Crystal  Symmetry  Case  Method  Remark  Result
CrAu₃  I4/mmm, no. 139  -  SevenNet-l3i5 (machine-learned potential)  -  c44 23.72 GPa; νH 0.431; isotropic aggregate VP 3.031 km s⁻¹; transverse acoustic velocity vT in polycrystalline form 1.057 km s⁻¹; Debye temperature from elastic constants 137.8 K
CdAu₅P  P4/mmm, no. 123  -  PET-OMat-S (machine-learned potential)  -  c44 9.86 GPa; νH 0.441; isotropic aggregate VP 2.933 km s⁻¹; transverse acoustic velocity vT in polycrystalline form 0.953 km s⁻¹; Debye temperature from elastic constants 121.8 K
ordered Cd₀.₄Zn₀.₆S₀.₄Te₀.₆  R3m, no. 160  -  Stillinger-Weber (force field)  -  c44 24.98 GPa; νH 0.311; isotropic aggregate VP 4.332 km s⁻¹; transverse acoustic velocity vT in polycrystalline form 2.270 km s⁻¹; Debye temperature from elastic constants 252.8 K
RuCuP  F-43m  -  r²SCAN  -  c44 67.28 GPa; νH 0.352; isotropic aggregate VP 6.022 km s⁻¹; transverse acoustic velocity vT in polycrystalline form 2.879 km s⁻¹; Debye temperature from elastic constants 405.7 K
MgSc₄Co₅  P4/mmm, no. 123  -  MACE-MPA-0 (machine-learned potential)  -  c44 46.16 GPa; νH 0.296; isotropic aggregate VP 5.730 km s⁻¹; transverse acoustic velocity vT in polycrystalline form 3.086 km s⁻¹; Debye temperature from elastic constants 415.7 K
Ti₅ZnGa₂  I4/mmm, no. 139  -  SevenNet-0 (machine-learned potential)  -  c44 29.30 GPa; νH 0.417; isotropic aggregate VP 5.019 km s⁻¹; transverse acoustic velocity vT in polycrystalline form 1.892 km s⁻¹; Debye temperature from elastic constants 252.9 K
Sc2GeTe4  Fd-3m  -  r²SCAN  -  c44 8.19 GPa; νH 0.410; isotropic aggregate VP 3.292 km s⁻¹; transverse acoustic velocity vT in polycrystalline form 1.285 km s⁻¹; Debye temperature from elastic constants 136.1 K
V₆GaN  R3̄, no. 148  -  MACE-MPA-0 (machine-learned potential)  -  c44 21.38 GPa; νH 0.412; isotropic aggregate VP 5.094 km s⁻¹; transverse acoustic velocity vT in polycrystalline form 1.970 km s⁻¹; Debye temperature from elastic constants 284.6 K
VFe₄AlSi₂  R3̄m, no. 166  R3̄m chemical order, 50% hetero-pairs  MACE-MPA-0 (machine-learned potential)  -  c44 120.5 GPa; highest Γ-point phonon frequency of the simulation cell 373.2 cm⁻¹; E − E(R3̄m order, 100% unlike pairs) 10.10 meV per atom; νH 0.289; isotropic aggregate VP 7.959 km s⁻¹; transverse acoustic velocity vT in polycrystalline form 4.336 km s⁻¹
Cr₅Ga₂C₃  R3̄m, no. 166  -  MACE-MPA-0 (machine-learned potential)  -  c44 73.23 GPa; νH 0.297; isotropic aggregate VP 6.617 km s⁻¹; transverse acoustic velocity vT in polycrystalline form 3.556 km s⁻¹; Debye temperature from elastic constants 537.7 K
ordered Ti₀.₅Hf₀.₂₅Zr₀.₂₅Rh₃  I4/mmm, no. 139  -  PET-OMat-S (machine-learned potential)  -  c44 150.4 GPa; νH 0.277; isotropic aggregate VP 5.745 km s⁻¹; transverse acoustic velocity vT in polycrystalline form 3.189 km s⁻¹; Debye temperature from elastic constants 430.5 K
CoCu  P3̄m1, no. 164  -  PET-OMat-S (machine-learned potential)  -  c44 54.87 GPa; νH 0.318; isotropic aggregate VP 5.337 km s⁻¹; transverse acoustic velocity vT in polycrystalline form 2.759 km s⁻¹; Debye temperature from elastic constants 409.6 K
Hf₂ZrCo₃  P4/mmm, no. 123  -  LDA  doubtful  c44 40.82 GPa; νH 0.399; isotropic aggregate VP 4.518 km s⁻¹; transverse acoustic velocity vT in polycrystalline form 1.852 km s⁻¹; Debye temperature from elastic constants 254.7 K
LaFeIrGa₂  I4̄m2, no. 119  -  MACE-MPA-0 (machine-learned potential)  doubtful: it relaxed to a cell whose proportions differ from the given one's by over 8%  c44 7.01 GPa; νH 0.410; isotropic aggregate VP 3.389 km s⁻¹; transverse acoustic velocity vT in polycrystalline form 1.322 km s⁻¹; Debye temperature from elastic constants 167.7 K
Al₇AsSb₆  I4̄m2, no. 119  -  PET-OMAD-S (machine-learned potential)  -  c44 38.46 GPa; νH 0.263; empirical Vickers hardness estimate 4.504 GPa; isotropic aggregate VP 4.703 km s⁻¹; transverse acoustic velocity vT in polycrystalline form 2.669 km s⁻¹; Debye temperature from elastic constants 290.4 K
K2LiMnH6  P-3m1  -  PET-OMat-S (machine-learned potential)  -  c44 4.01 GPa; νH 0.212; isotropic aggregate VP 4.042 km s⁻¹; transverse acoustic velocity vT in polycrystalline form 2.444 km s⁻¹; Debye temperature from elastic constants 334.5 K
Au2NiSn  P4/mmm  -  MACE-MPA-0 (machine-learned potential)  -  c44 14.36 GPa; νH 0.417
Nb2CoZn  P4/mmm  -  PET-OMat-S (machine-learned potential)  -  c44 92.38 GPa; νH 0.369; isotropic aggregate VP 4.841 km s⁻¹; transverse acoustic velocity vT in polycrystalline form 2.202 km s⁻¹; Debye temperature from elastic constants 297.9 K
Nb3W2Mo4  P-3m1  -  GGA-PBEsol  -  c44 132.3 GPa; νH 0.311; isotropic aggregate VP 5.864 km s⁻¹; transverse acoustic velocity vT in polycrystalline form 3.070 km s⁻¹; Debye temperature from elastic constants 405.5 K
Mn₂FeInN  P4/mmm, no. 123  -  SevenNet-l3i5 (machine-learned potential)  -  c44 49.05 GPa; νH 0.361; isotropic aggregate VP 6.030 km s⁻¹; transverse acoustic velocity vT in polycrystalline form 2.813 km s⁻¹; Debye temperature from elastic constants 416.2 K
Pd₂NiPtGe₂  P4̄m2, no. 115  -  MACE-MPA-0 (machine-learned potential)  -  c44 28.14 GPa; νH 0.404; isotropic aggregate VP 4.304 km s⁻¹; transverse acoustic velocity vT in polycrystalline form 1.727 km s⁻¹; Debye temperature from elastic constants 236.0 K
Sr2RuZnO6  I4/m  -  HISS  -  c44 75.03 GPa; maximum local spin moment 1.219 Bohr magnetons; νH 0.312; isotropic aggregate VP 6.391 km s⁻¹; transverse acoustic velocity vT in polycrystalline form 3.342 km s⁻¹; Debye temperature from elastic constants 486.1 K
Al₂Cu₃  R3̄m, no. 166  -  PET-OMat-S (machine-learned potential)  -  c44 52.88 GPa; νH 0.325; isotropic aggregate VP 5.387 km s⁻¹; transverse acoustic velocity vT in polycrystalline form 2.744 km s⁻¹; Debye temperature from elastic constants 385.2 K
SrMgLiSi₂  P4₂/mmc, no. 131  cell parameters taken from SrMgZnSi₂  PET-OMat-S (machine-learned potential)  -  c44 49.46 GPa; νH 0.181; isotropic aggregate VP 5.985 km s⁻¹; transverse acoustic velocity vT in polycrystalline form 3.735 km s⁻¹; Debye temperature from elastic constants 443.9 K